| Compound | System | Method | Remark | Stable charge across the gap of amorphous InGa3Zn2O8 [e] |
|---|---|---|---|---|
| Sn on Ga's site near the interface of amorphous HfO2 on amorphous InGa3Zn2O8 | 1.4 Å into the amorphous InGa3Zn2O8 from interface 1, at a site bonded to 5 O | r2SCAN meta-GGA | one site in one model; shallow levels aren't counted; includes a wider rearrangement of the stack; a lower state of another sort isn't counted | 1 |
| regular O atom (as a self-trapping site) near the interface of amorphous Al2O3 on amorphous InGa3Zn2O8 | site in the amorphous InGa3Zn2O8 film, 0.1 Å off interface 1, bonds to 1 aluminum and 1 gallium | TASK | one site in one model; shallow levels aren't counted | 0.00 |